First-principles data

Hf₂Pt₂Co₂ZnGa (space group P-4m2, no. 115) (at 1.5 GPa) was studied in PBEsol, where its a-axis lattice constant equals 4.398 angstrom, its lattice parameter c equals 6.098 angstrom, its ρ_calc equals 14.08 g/cc, its average nearest-neighbor distance ⟨d_NN⟩ equals 2.674 angstrom, its minimum first-shell coordination distance d_min of Hf equals 2.672 angstrom and its longest Hf–neighbour distance in the first coordination sphere equals 2.680 angstrom.
Within PBEsol, AgCuAu3Sn3 (space group P3m1) (+1.5% biaxial strain in the (10-10) plane) is found to have a density of states within about 0.2 eV of the Fermi energy of 0.377 states/eV per atom and a mean biaxial stress (tension positive) of 0.946 GPa.